## zinc blende ZnO with Ca on 41.7% of the cation sites, stress-free, one quasi-random Zn28Ca20O48 cell
HSE06 on r2SCAN+rVV10 geometries results
remark: not checked against measurements
energy relative to the wurtzite phase: 47.4 meV per formula unit

## rearranged form of amorphous InGaZnO4 with OH, then modified (added HF: 0.9 per nm²), recoil ejection of F from the surface, kick along the outward normal to the F atom, which has 1 F-Ga bond to the surface and lies 0.22 Å below the highest atom, 1.16 nm² cell at 0 K
HSE06 on r2SCAN geometries results
remark: not checked against measurements; a learned potential made the glass
frozen-atom removal energy (to take neutral F far away with every atom frozen): 5.72 eV

## H–Si(110) (one H on each surface Si), ordered monolayer of the alkyne C20H38 (Si-H* + R-C≡CH → Si-CH=CHR*, R = octadecyl), coverage 4.79 molecules nm⁻², 2 per surface cell
rev-vdW-DF2 results
remark: this kind of calculation missed its lab check
monolayer thickness (from the uncoated surface's top atom to the molecules', not counting H): 21.4 Å

## β-Si3N4(0001) with 6.0 NH2 and 6.0 NH per nm², reaction N-SiH2Cl* + N → N-SiHCl* + NH (hydrogen abstraction by a radical; following N-H* + SiH2Cl2 → N-SiH2Cl* + HCl; the grafted Si is bonded to one NH of the surface), 1.50 nm² cell
HSE06-D3(BJ)//r2SCAN+rVV10 results
remark: not checked against measurements; no other adsorption site was searched
adsorption energy before reaction (negative if bound): -0.09 eV

## B_i in a-HfO2/a-SiO2 between (001)-oriented TiN electrodes with an O excess of 1.7 nm⁻², 1.5 Å from the electrode's outer plane at interface 1 (with the amorphous HfO2), 8.6×10¹³ per cm²
LAK results
remark: one site in one model; includes a wider rearrangement of the stack; only its sign was checked against measurements
shift of the electron barrier (positive if the effective work function rises): -0.47 eV

## unterminated a-Al2O3 slab, etch step *Al + *OH + HBr(g) → *Al-Br + H2O(g) (HBr turning OH into H2O; once the site has reacted with 1 HBr), at a site with one Al that starts bonded to O at 1.78, O at 1.78, O at 1.86, O at 1.89 and O at 1.90 Å, 1.11 nm² cell
HSE06-D3(BJ)//r2SCAN+rVV10 results
remark: one patch of a glass that a learned potential made
lowest unoccupied level of the slab (after the step, with any gaseous product gone, relative to vacuum): -3.07 eV

## monoclinic HfO2 [P21/c], Re on Hf's site, charge +2, spin 1/2, about C1 symmetry, nucleus: O with 1 Re at 1.89 Å and 2 Hf at 2.20 to 2.26 Å, 1.89 Å from the atom with the most spin
r2SCAN on HSE06 geometries results
quadrupole coupling eQVzz/h of ¹⁷O: -4.28 MHz
net spin on the atom (in its Voronoi cell): 0.049 electrons

## CoFe [Pm-3m], under (110)[001] shear, all other stress components relaxed
GGA-PBEsol results
remark: past the first instability in PBEsol
strain energy (at 21% shear strain): 183.5 meV/atom
strain energy (at 24.5% shear strain): 235.1 meV/atom
strain energy (at 28% shear strain): 287.6 meV/atom
strain energy (at 31.5% shear strain): 338.9 meV/atom

## clean hexagonal La2O3(0001), band of the symmetric N-C stretch of CH3 bonded to N (one mode per cell) at the reacting site after the step SiMe3(NMe2) → SiMe3* + NMe2*, 1.2 nm² per periodic cell
r2SCAN+rVV10 results
remark: not checked against measurements; the product may have lower forms
infrared intensity (per cell, field normal to the surface): 70 km/mol

## an O vacancy with 2 N in place of 2 O beside it near the interface of amorphous SiO2 on amorphous InGaZnO4 (model 2), 2.3 Å into the amorphous InGaZnO4 from interface 1
HSE06 hybrid DFT results
remark: one site in one model; one charge is only metastable; the glass itself may hold the carrier; involves a charge at which two N have bonded as N2 or its anion; the defect moves or rebonds away from this site; a nearby site is lower; a lower state of another sort isn't counted; includes a wider rearrangement of the stack; an unsure charge correction; its depth differs with its charge; this method missed its lab check
transition level above valence band of amorphous InGaZnO4 (+5/+4): 3.55 eV

## amorphous multicomponent oxide with In, Ga and Zn cations in a mole ratio of 10:1:1, In atom (bonded to 6 O at 2.04 to 2.35 Å), melt-quench model no. 6, without defects
r2SCAN meta-GGA results
remark: such values missed their lab check, which had only other elements; a learned potential made the glass; the sign means little, as η is near 1
quadrupole coupling C_Q of ¹¹⁵In: 267 MHz
field-gradient asymmetry η: 0.90

## amorphous multicomponent oxide with In, Ga and Zn cations in a mole ratio of 2:1:2, In atom (bonded to 6 O; 3.49 Å from the defect) at an O vacancy with one H 3.2 Å away (charge -1; as H on metal; the missing O was bonded to 1 In, 1 Ga and 2 Zn; the metals nearest to the vacant site are Ga at 1.5 Å, In at 1.9 Å, Zn at 2.2 Å, In at 3.0 Å and In at 3.6 Å)
HSE06 on r2SCAN geometries results
remark: such values missed their lab check, which had only other elements; a learned potential made the glass; metals trap two of the electrons, and in HSE06 such forms are almost never as stable as charge +1
quadrupole coupling C_Q of ¹¹⁵In: 257 MHz

## O interstitial near SiO2 on polar-face 4H-SiC, 2.2 Å into the 4H-SiC from interface 2, the C face, (000-1), of 4H-SiC against SiO2, bonded to 3 Si at charge +2, bonded to 1 C + 2 Si at charge -2
HSE06 hybrid DFT results
remark: one site in one model; a metastable level; involves a charge that breaks a bond of the interface's own; this method missed its lab check
vertical level above valence band of 4H-SiC (charge -1 to -2): 3.60 eV
relaxation energy after the vertical transition (charge -1 to -2): 0.63 eV
vertical level above valence band of 4H-SiC (charge -2 to -1): 2.31 eV
relaxation energy after the vertical transition (charge -2 to -1): 0.65 eV
mass-weighted displacement ΔQ between the charge states (-1/-2): 1.5 amu^½ Å

## wurtzite Al0.75Sc0.25N doped with O (6.25% of anion sites), charge-compensated by cation vacancies (2.08% of cation sites), film orientation (0001), biaxial strain +1%, one Al35Sc12N45O3 SQS, switching path: uniform, via layered hexagonal
GGA-PBEsol results
remark: the same calculation in r2SCAN+rVV10 missed its lab check; real films switch at far lower fields
intrinsic coercive field from the path's steepest slope (forward): 20.1 MV/cm
intrinsic coercive field from the path's steepest slope (backward): 18.8 MV/cm

## monoclinic Ga2O3, C_O–Cl_O, charge 0, spin 1/2, on the O site with 3 Ga at a mean 1.91 Å and the O site with 4 Ga at a mean 2.01 Å, about Cs symmetry, nucleus: O with 3 Ga at 1.83 to 1.96 Å, 2.85 Å from the atom with the most spin, mean of 2 alike
r2SCAN on HSE06 geometries results
remark: this charge is never the stable one
quadrupole coupling eQVzz/h of ¹⁷O: 6.36 MHz
net spin on the atom (in its Voronoi cell): 0.028 electrons

## amorphous multicomponent oxide with In, Ga and Zn cations in a mole ratio of 1:2:1, In atom (bonded to 6 O; 3.96 Å from the defect) at interstitial H (charge -1; as H on metal; nearest metals Ga at 1.6 Å, Ga at 1.8 Å, Ga at 2.8 Å, In at 3.0 Å and Ga at 3.2 Å)
r2SCAN meta-GGA results
remark: such values missed their lab check, which had only other elements; a learned potential made the glass; usually not the lowest form at this charge
quadrupole coupling C_Q of ¹¹⁵In: -183 MHz
field-gradient asymmetry η: 0.47

## F-substituted SrO-terminated tetragonal SrTiO3(001), initially bare, with 7.4 O per nm² each swapped for 2 F, reaction O(surface) + F2(g) → 2 F(surface) + 1/2 O2(g), 1.21 nm² slab cell
r2SCAN+rVV10 results
remark: not checked against measurements; a rebuilt layer, which a real surface needn't reach
mean reaction energy (from zero up to this coverage): -5.61 eV

## Sn_3 on O-terminated TiN(111), O filling every site of the next N layer, most stable structure located, not reacted with the substrate
GGA-PBEsol results
remark: the same calculation in r2SCAN+rVV10 missed its lab check; an idealized termination
binding energy per atom against isolated adatoms (positive if bound): -0.35 eV
energy to detach one atom as an isolated adatom: -0.33 eV

## bare monoclinic-phase ZrO2 (-111) substrate, Cl atom (bonded to 3 Zr of the surface) of the adsorbed product of the step SiCl3* → SiCl2* + Cl* (earlier: Si2Cl6 dissociates at its bond to SiCl3; SiCl3 = trichlorosilyl), surface coverage 0.75 nm⁻²
r2SCAN ΔSCF on r2SCAN+rVV10 geometries results
remark: not checked against measurements; the product may have lower forms
core-level Cl 2p3/2 binding-energy shift (relative to Cl bonded to Si in gaseous Si2Cl6): -2.22 eV
initial-state part of the Cl 2p3/2 shift (relative to Cl bonded to Si in gaseous Si2Cl6): -0.68 eV
final-state (screening) part of the Cl 2p3/2 shift (relative to Cl bonded to Si in gaseous Si2Cl6): -1.54 eV

## Cl dopant at the O site of amorphous Ga-Zn-O with cation ratio Ga:Zn = 5:1, 3-fold O site, pre-defect bonds to Ga of 1.85/1.85/1.89 Å
HISS results
remark: a learned potential made the glass; not checked against measurements; one site in one model; the ion has left its site, so it's more like an interstitial near a neutral vacancy; a lower form of another sort isn't counted
transition level below conduction band (+1/-1): 0.69 eV

## CH3CCH(ads) → CH3CC(ads) + H(ads) on Al-terminated NiAl(100)
harmonic transition-state theory on rev-vdW-DF2 results
remark: this method missed its lab check on barriers
log10 of the forward rate constant in s⁻¹ (200 °C): 1.0
log10 of the forward rate constant in s⁻¹ (300 °C): 3.2
log10 of the forward rate constant in s⁻¹ (400 °C): 4.7
log10 of the backward rate constant in s⁻¹ (300 °C, per site at unit coverages): 5.3
log10 of the reaction probability per collision from the gas (300 °C): 0.0

## SrF2 [Fm-3m], fluorite phase, (001)[110] shear deformation with the remaining strain components free to relax
r2SCAN meta-GGA results
true shear stress (at 21% shear strain): 5.79 GPa

## alpha-cristobalite SiO2 (101) surface carrying 4.9 × 10¹⁴ single silanols/cm², band of the C-O stretch of O bonded to C and Hf (mixed with the rock of CH3 bonded to C; the higher in wavenumber of 2 such; one mode per cell) at the reacting site after the step O-H* + Hf(OiPr)4 → O-Hf(OiPr)3* + iPrOH, 1.6 nm² per periodic cell
rev-vdW-DF2 results
remark: such values missed their lab check in r2SCAN+rVV10; the product may have lower forms
harmonic wavenumber: 1135 cm-1

## amorphous multicomponent oxide with In, Ga and Zn cations in a mole ratio of 2:3:1, In atom (neighbours O at 2.05, 2.07, 2.09 and 2.11 Å; nearest metal Zn at 2.83 Å; 2.69 Å from the defect) at interstitial H (charge +1; as a hydroxyl; nearest metals Ga at 2.3 Å, In at 2.6 Å, In at 2.7 Å, In at 2.9 Å and In at 2.9 Å)
HSE06 ΔSCF on r2SCAN geometries results
remark: not checked against measurements; a learned potential made the glass; without the cell's charged background, about 0.2 eV higher per unit of positive charge
core-level In 3d binding-energy shift (relative to its element's mean in the defect-free film): 0.07 eV